Calculated properties

formula & space group & method & result \\
\hline
PtAu$_2$F$_8$ & P$\bar{1}$, triclinic & r2SCAN+rVV10 & hole mass along an axis tilted 11° from [01$\bar{1}$] 4.9 m_0; valence-band hole effective mass at an angle of 4° to a 5.7 m_0 \\
Li2TeO4 & P4122 & DFT (r2SCAN) & effective hole mass parallel to the ab plane 6.2 m_0; hole effective mass along the c axis 27 m_0 \\
SrSO$_4$ & P6$_4$22, hexagonal & DFT (r2SCAN) & effective hole mass parallel to the ab plane 7.8 m_0; hole effective mass along the c axis 5.2 m_0 \\
KGdCl4 & P-1 & r2SCAN+rVV10 & hole mass along an axis tilted 19° from [1$\bar{1}$0] 2.8 m_0; hole mass along an axis tilted 17° from [10$\bar{1}$] 4.2 m_0; hole mass along an axis tilted 13° from [111] 10 m_0 \\
C18H15Cl6NO5 & P1 & r2SCAN+rVV10 & valence-band hole effective mass at an angle of 7° to a 17 m_0; m$_h$* (21° from b) 32 m_0 \\
Sr2CePuN4 & P2/m & DFT (r2SCAN) & m$_h$* along a 0.88 m_0; hole eff. mass (b direction) 1.2 m_0 \\
Na2HoYSe4 & P2/m & r2SCAN+rVV10 & hole eff. mass (b direction) 0.55 m_0; m$_h$* along a 0.55 m_0; effective mass of holes along c* 2.7 m_0 \\
C$_7$H$_8$ClNO & P2$_1$/c, monoclinic & r2SCAN+rVV10 & hole eff. mass (b direction) 6.3 m_0; hole effective mass at 5° from the c axis 8.9 m_0; hole effective mass at 5 degrees from the direction perpendicular to the bc plane 16 m_0 \\
Rb3H2(BH4) & Cmc21 & DFT (r2SCAN) & hole effective mass along the c axis 2.9 m_0; m$_h$* along a 3.6 m_0; hole eff. mass (b direction) 10 m_0 \\
Rb$_4$Np$_3$PuS$_8$ & R$\bar{3}$m, rhombohedral & r2SCAN+rVV10 & effective hole mass parallel to the ab plane 0.98 m_0; hole effective mass along the c axis 30 m_0 \\
Tl2TiCl4F2 & C2/m & r2SCAN+rVV10 & effective mass of holes in the [10$\bar{1}$] direction 0.69 m_0; hole eff. mass (b direction) 2.3 m_0; hole effective mass m$_h$* at 24° from the (001) normal 6.3 m_0 \\
PtS & P42/m & DFT (r2SCAN) & effective hole mass parallel to the ab plane 0.70 m_0; hole effective mass along the c axis 6.4 m_0 \\
CuMgF5 & C2/c & DFT (r2SCAN) & valence-band hole effective mass at an angle of 9° to a 7.4 m_0; hole eff. mass (b direction) 8.2 m_0 \\
La$_3$NiGaS$_7$ & P6$_3$, hexagonal & DFT (r2SCAN) & effective hole mass parallel to the ab plane 4.5 m_0; hole effective mass along the c axis 3.5 m_0 \\
C$_{17}$H$_{12}$FNO & P$\bar{1}$, triclinic & r2SCAN+rVV10 & valence-band hole effective mass at an angle of 10° to a 1.7 m_0; hole effective mass m$_h$* at 16° from the (001) normal 4.6 m_0; effective hole mass at 4 degrees from the direction perpendicular to the a–c plane 46 m_0 \\
BaErAgSe$_3$ & Cmcm, orthorhombic & r2SCAN+rVV10 & m$_h$* along a 0.35 m_0; hole effective mass along the c axis 0.92 m_0; hole eff. mass (b direction) 1.1 m_0 \\
AgTcCl$_5$ & P$\bar{1}$, triclinic & r2SCAN+rVV10 & hole mass along an axis tilted 2° from [1$\bar{1}$$\bar{1}$] 1.4 m_0; hole mass along an axis tilted 21° from [1$\bar{1}$1] 4.2 m_0; hole mass along an axis tilted 26° from [110] 26 m_0 \\
Ge$_5$Si$_{11}$ & P1, triclinic & DFT (r2SCAN) & effective hole mass at 25 degrees from the direction perpendicular to the a–c plane 0.26 m_0; valence-band hole effective mass at an angle of 21° to a 0.33 m_0; hole effective mass m$_h$* at 7° from the (001) normal 0.39 m_0 \\
C10H18CoN2O8 & P21/c & r2SCAN+rVV10 & hole effective mass along the c axis 2.7 m_0 \\
Sr$_5$In$_2$P$_6$ & Pbam, orthorhombic & r2SCAN+rVV10 & hole effective mass along the c axis 0.26 m_0; hole eff. mass (b direction) 1.6 m_0 \\
Y$_2$FeAlO$_6$ & P2$_1$/c, monoclinic & r2SCAN+U & hole effective mass m$_h$* at 6° from the (001) normal 8.6 m_0; valence-band hole effective mass at an angle of 6° to a 17 m_0; hole eff. mass (b direction) 20 m_0 \\
Cu$_4$Mo$_5$O$_{17}$ & P$\bar{1}$, triclinic & DFT (r2SCAN) & hole effective mass at 33 degrees from the direction perpendicular to the bc plane 4.5 m_0; m$_h$* (33° from b) 5.9 m_0; hole effective mass m$_h$* at 15° from the (001) normal 28 m_0 \\
CsPt2S3 & R-3m & r2SCAN+rVV10 & effective hole mass parallel to the ab plane 1.6 m_0; hole effective mass along the c axis 3.0 m_0 \\
CsSr2OsO5 & Immm & DFT (r2SCAN) & hole eff. mass (b direction) 5.8 m_0; m$_h$* along a 9.9 m_0; hole effective mass along the c axis 18 m_0 \\